Compound  System  Theory  Remark  Result
Cu-decorated bcc Mo Σ3(110) twist GB  0.84 nm² per solute atom  RPBE  the same calculation in r2SCAN missed its lab check  E_seg at the most favorable segregation site, relative to a substitutional site in bulk Mo (negative if bound) -0.25 eV
Ti at the coincidence interface of Mo(110) with Ta-terminated WC-type TaN(0001)  substituting on the most open Mo site, one solute atom per 1.05 nm², matched at 15:14 surface cells, rotated by 0.4°, TaN strained by 1.4% and -0.7%  DFT (r2SCAN)  not checked against measurements; an idealized interface, with no sites tried inside the TaN  impurity segregation energy with respect to the substitutional position in bulk Mo (negative = attractive) 0.28 eV
Co at the Mo/TiN coincidence phase boundary, (110) plane of Mo against the Ti-terminated (111) plane of TiN  most open Mo site substituted (one solute per 0.98 nm²), 14:13 commensurate cells, misorientation 0.8°, TiN strains 0.2% and -2.7%  DFT (r2SCAN)  not checked against measurements; an idealized interface, with no sites tried inside the TiN  impurity segregation energy with respect to the substitutional position in bulk Mo (negative = attractive) -0.07 eV
Cl at the coincidence interface of Mo(110) with Si-terminated 3C-SiC(111)  substituting on the most compressed Mo site, one solute atom per 0.84 nm², matched at 6:5 surface cells, rotated by 19.5°, SiC strained by 2.3% and 0.2%  DFT (r2SCAN)  not checked against measurements; an idealized interface, with no sites tried inside the SiC  impurity segregation energy with respect to the substitutional position in bulk Mo (negative = attractive) -0.73 eV
interfacial Al in the Mo(110)/Si3N4(0001) coincidence interface (beta polymorph of Si3N4)  substitutional at the Mo site under greatest compression, 1.05 nm² per solute, 15:2 supercell matching, rotation 19.5°, in-plane strain in Si3N4 of 3.6% and 1.5%  DFT (r2SCAN)  not checked against measurements; an idealized interface, with no sites tried inside the Si3N4  impurity segregation energy with respect to the substitutional position in bulk Mo (negative = attractive) 0.41 eV
solute P at the Mo(110)/bcc-Ta(110) CSL heterointerface  substituting on the most compressed Mo site, one solute atom per 0.63 nm², matched at 9:8 surface cells, rotated by 19.5°, Ta strained by 1.1% and 1.1%  DFT (r2SCAN)  not checked against measurements; an idealized interface, with no sites tried inside the Ta; an atom of the conductor has entered the other material  impurity segregation energy with respect to the substitutional position in bulk Mo (negative = attractive) -0.04 eV
Nb at the coincidence interface of Mo(110) with O-terminated α-quartz SiO2(0001)  substituting on the most compressed Mo site, one solute atom per 1.19 nm², matched at 17:6 surface cells, rotated by 4.7°, SiO2 strained by -0.9% and -4.3%  DFT (r2SCAN)  not checked against measurements; an idealized interface, with no sites tried inside the SiO2; the partner has distorted  impurity segregation energy with respect to the substitutional position in bulk Mo (negative = attractive) -0.65 eV